Computed values

Formula & Symmetry & Case & Functional & Result \\
\hline
TaSn₂ & Fddd & (100) slab, 7.0 Å slab & PET-MAD-S 1.6 (machine-learned potential) & specific surface energy 1.43 J/m2 \\
InGaSb2 & Pmc21 & - & DFT (r2SCAN) & cell volume per atom 31.9 Å³ per atom \\
rosiaite-type manganese antimonate & - & (112̄0) slab, 10.4 Å slab & hybrid DFT (HSE06) & conduction band minimum below the vacuum level 5.58 eV \\
Sc3AsS2 & P-3m1 & Sb substituting for As, 1 in 4 & DFT-PBEsol & density of states N(E) averaged over approximately E_F ± 0.4 eV 0.430 states/eV per atom \\